DFT results

We ran PET-OMat-S (machine-learned potential) on Cr1 O4 Ti1(100) surface (No. 31) (film 5.8 angstroms in thickness) and found that its specific surface energy is 0.86 J/m².